{"formula": "SrPbSnF6", "sg": "Aem2", "xc": "r2SCAN+rVV10", "net magnetic moment μ [μB/atom]": 0.00}
{"formula": "YMo2", "sg": "Fd-3m", "xc": "PBE", "net magnetic moment μ [μB/atom]": 0.00}
{"formula": "Li3BiO3", "sg": "P-3", "xc": "r2SCAN+D4", "net magnetic moment μ [μB/atom]": 0.00}
{"formula": "dibarium silicide", "sg": "Cmcm", "xc": "PBE", "net magnetic moment μ [μB/atom]": 0.00}